When the cleavage of AlH<sub>3</sub>I* into AlH<sub>3</sub>* and I* on the Al/Cu-terminated (101) surface of θ-phase CuAl<sub>2</sub> is calculated with rev-vdW-DF2, the Al-I bond length in the transition state (breaking bond) is 3.23 Å, the imaginary frequency of the transition state (magnitude, rigid slab) is 59 cm^-1, the Bader charge on the adsorbate in the transition state (net) is -0.76 e and the zero-point vibrational energy correction to the forward reaction barrier is 0.02 eV.

When the reaction Al(hfac)I2* → Al(hfac)I* + I* on Al/Cu-terminated η2-CuAl(001) (axes b < c < a) (hfac: hexafluoroacetylacetonate) is calculated with rev-vdW-DF2, the Al-I bond length in the transition state (breaking bond) is 2.67 Å, the imaginary frequency of the transition state (magnitude, rigid slab) is 20 cm^-1, the Bader charge on the adsorbate in the transition state (net) is -1.89 e and the zero-point vibrational energy correction to the forward reaction barrier is 0.00 eV.

When the surface reaction Al(CH<sub>3</sub>)<sub>3</sub>I_ad → Al(CH<sub>3</sub>)<sub>3</sub>_ad + I_ad on Al-terminated Al<sub>3</sub>Ta(110) in the presence of 8.6 coadsorbed C per nm² (A = 1.4 nm²) is calculated with rev-vdW-DF2 (remark: the layer has a lower arrangement that the search missed; the surface itself rearranges; counts from the reactant's rearranged layer; may include a further rebuilding of the surface; the saddle is mainly another motion than the bond's breaking), the Al-I bond length in the transition state (breaking bond) is 3.10 Å, the imaginary frequency of the transition state (magnitude, rigid slab) is 54 cm^-1 and the zero-point vibrational energy correction to the forward reaction barrier is -0.02 eV.

We ran rev-vdW-DF2 on the elementary step AlI<sub>3</sub>* → AlI<sub>2</sub>* + I* on IrAl(110) (Al/Ir termination, CH<sub>2</sub>CHCH<sub>2</sub> precoverage 2.9 nm⁻²) (A = 1.02 nm²) (remark: the saddle has no imaginary mode on a rigid slab) and found that its Al-I bond length in the transition state (breaking bond) is 3.61 Å, its Bader charge on the adsorbate in the transition state (net) is 0.22 e and its zero-point vibrational energy correction to the forward reaction barrier is -0.01 eV.

We ran rev-vdW-DF2 on the reaction AlI3* → AlI2* + I* on Al/Ni-terminated NiAl(110) precovered with 2.4 dmap per nm² (1.64 nm² cell, dmap: 1-dimethylamino-2-propoxide) (remark: the layer has a lower arrangement that the search missed; the saddle has no imaginary mode on a rigid slab) and found that its Al-I bond length in the transition state (breaking bond) is 3.40 Å, its Bader charge on the adsorbate in the transition state (net) is -0.35 e and its zero-point vibrational energy correction to the forward reaction barrier is -0.01 eV.